amorphous In-Ga-O with In:Ga = 1:2, O atom (bonded to 3 Ga; 2.91 Å from the defect) at an O vacancy (charge +2; the missing O was bonded to 3 Ga; nearest metals Ga at 1.9 Å, Ga at 2.2 Å, Ga at 2.6 Å, In at 2.8 Å and Ga at 3.1 Å)
functional: LAK on r2SCAN geometries
remark: such values missed their lab check; a learned potential made the glass; includes a lasting rearrangement of the glass
nuclear quadrupole coupling constant C_Q of ¹⁷O: 4.78 MHz

adsorbate-free Co(0001), surface Co atom (bonded to 9 Co, and to Cl and W of the adsorbate; 0.1 Å above the adsorbate-free surface's top heavy atom; one of 4 alike) beside reacted WCl6 (split into Cl4W (on Co) and 2 × Cl (on Co)), surface coverage 1.19 nm⁻²
functional: r2SCAN ΔSCF on r2SCAN+rVV10 geometries
remark: its lab check passed, but had no case like this; other products may be lower; about the mean of a spin-split line
Co 2p3/2 CLS relative to the substrate component: -0.19 eV
initial-state Co 2p3/2 chemical shift referenced to the substrate signal: -0.14 eV
Co 2p3/2 XPS shift due to final-state effects, measured from the substrate's own peak: -0.05 eV

Si-Ge oxidation reaction of SiF₃-Ge(GeH₃)₃ (a molecular model of SiGe) with aqueous peroxyacetic acid, 3 extra explicit H2O, [etchant] = 1 M, multistep oxidation pathway
functional: PBE0-D3(BJ)/SMD//B3LYP-D4
remark: this method missed its lab check; ωB97M-V's barriers for Ge and SiGe are far above those from measured etch rates
Gibbs free energy of activation ΔG‡ at 25 °C for the greatest climb from the reactants or any previously reached minimum: 56.0 kJ mol⁻¹
common logarithm of the transition-state theory (TST) rate per bond per second in 1 molar etchant at 25 °C: 3.0

gaseous ZrCp(OH), name: (cyclopentadienyl)(hydroxo)zirconium
functional: G0W0@ωB97X-D3(BJ)//ωB97X-D3(BJ)
remark: not checked against measurements
negative of the energy of occupied level 1 relative to vacuum, counted from the highest, degenerate levels grouped: 5.8 eV
negative of the energy of occupied level 2 relative to vacuum, counted from the highest, degenerate levels grouped: 6.2 eV
negative of the energy of occupied level 3 relative to vacuum, counted from the highest, degenerate levels grouped: 9.1 eV
negative of the energy of occupied level 4 relative to vacuum, counted from the highest, degenerate levels grouped: 11.3 eV
negative of the energy of occupied level 5 relative to vacuum, counted from the highest, degenerate levels grouped: 13.0 eV
negative of the energy of occupied level 6 relative to vacuum, counted from the highest, degenerate levels grouped: 13.2 eV

free-standing GeO₂(110) thin film (rutile, P42/mnm, 6 cation layers), 2×1, bare, 1 Hf for Ge per cell (36 Å²), dopants in the middle layers of the film
functional: r2SCAN+rVV10
remark: not checked against measurements
⟨ECoN⟩ of Hf: 6.0
mean Hf–ligand bond length: 2.012 Å
avg. Hf partial charge (Bader): 2.67 e
average change in the vectors between bonded atoms far from any dopant: 0.01 Å

perovskite PbTiO₃:Zr (2 Zr_Ti per 8 f.u.), disorder modeled by one quasirandom supercell at zero stress
functional: LDA
remark: not checked against measurements; functionals give different forms of the perovskite cell
energy measured from the phase-separated perovskites 0.75 PbTiO₃ + 0.25 PbZrO₃: 41.1 meV per formula unit

quartz (silica) (P3₂21), Hf_Si-V_O associate, net charge +2 e
functional: r²SCAN
remark: such values missed their lab check; an unsure alignment
initial-state chemical shift of the oxygen 1s binding energy for one atom 2.4 Å from the centre of the defect, referenced to the perfect lattice: 1.05 eV
initial-state O 1s core-level binding-energy shift relative to the perfect crystal (single atom 2.7 Å from the defect center, lower value of the 2 inequivalent sites at that distance): 0.92 eV
initial-state O 1s core-level binding energy shift relative to the pristine crystal for an atom 2.7 Å from the defect center (higher value of 2 inequivalent site types at that distance): 1.69 eV
initial-state chemical shift of the silicon 2p binding energy for one atom 2.9 Å from the centre of the defect, referenced to the perfect lattice: 2.23 eV
initial-state chemical shift of the oxygen 1s binding energy for one atom 2.9 Å from the centre of the defect, referenced to the perfect lattice: 1.80 eV
initial-state chemical shift of the oxygen 1s binding energy for one atom 3.0 Å from the centre of the defect, referenced to the perfect lattice: 0.88 eV

amorphous In-Ga-O with In:Ga = 1:1, O atom (bonded to 1 In and 2 Ga; 3.07 Å from the defect) at an O vacancy (charge +2; the missing O was bonded to 3 In and 1 Ga; nearest metals In at 2.0 Å, In at 2.1 Å, Ga at 2.3 Å, In at 2.5 Å and Ga at 3.3 Å)
functional: LAK on r2SCAN geometries
remark: such values missed their lab check; a learned potential made the glass; the sign means little, as η is near 1
nuclear quadrupole coupling constant C_Q of ¹⁷O: 3.49 MHz